PBEsol on r2SCAN geometries gives one impact of a neutral 25 eV C atom on p(2×2)-reconstructed clean Si(100) with buckled dimers (incident along the normal, aimed at a point 0.1 Å from the highest Si atom, on a line that passes 0.10 Å from Si at the top and 1.82 Å from Si 1.4 Å below the top, slab at 0 K) (remark: not checked against measurements; not converged with the k-mesh; one trajectory, not a mean) a net energy change of the relaxed slab plus any departed species at rest, relative to the pristine slab and the free projectile of 3.77 eV.